First-principles data

crystal  symmetry  method  estimated Eem (Ce³⁺, 5d→4f) [eV]
K2GdBr5  Pnma  an estimate of Ce³⁺'s light (r2SCAN+U ΔSCF and a learned potential's force constants, scaled to measurement)  3.48